First-principles data

AgAuZnSiS4 (I-4), +2% biaxial strain in the (001) plane / r2SCAN / CBM effective mass: 0.19 mₑ
PbAu$_2$SiSe$_4$ (I222) / BLYP / CBM effective mass: 0.54 mₑ